First-principles data

Compound	Theory	Remark	Computed gap with tail states [eV]
amorphous In2O3 (in cells of 150 atoms)	HISS	a learned potential made the glass; larger cells give narrower gaps	2.80